Simulation summary

Within r2SCAN+rVV10, Na₃Sr₃GaAs₄ (P6₃mc) (remark: without LO-TO splitting) is found to have a highest-frequency Γ mode without LO–TO splitting of 233 1/cm.